DFT results

## DyNiAl (space group P-62m, No. 189)
r²SCAN results
ratio of the second-greatest to the greatest of the three principal plasma energies: 0.56
share of sunlight that a flat surface absorbs: 40 %
transmittance of daylight through a film 200 nm thick: 0.00 %
plasmonic quality −ε1/ε2 at 555 nm: 0.00
reflectance at 555 nm: 54 %
contrast of the reflectance between polarisations at 555 nm: 8 points

## BiScO4 (space group P2/c, No. 13)
r²SCAN results
theoretical Kane energy of the transition across the least direct gap: 0.45 eV

## Y3CrO6 (space group R-3), (0001) surface
r²SCAN results
remark: may be polar
surface energy: 1.55 J/m²

## InZr3N2 (space group P63/mmc), gap: HSE06, wavelength: 193, period: 100, width: 30, height: 150
an index that was given by hand results
remark: with an index that was given by hand
wire-grid extinction ratio at 193 nm: 15.8 dB
wire-grid transmittance at 193 nm: 26 %
film's refractive index n at 193 nm: 1.42
film's extinction coefficient k at 193 nm: 1.52